1. HfAgAuIn in F-43m: DFT-r2SCAN dNN(Ag–In) 2.91 Å, dNN(Hf–Au) 2.91 Å